Co2NiCu2 in Immm, (001) surface, 12.4 Å film
functional: LDA
work function: 4.10 eV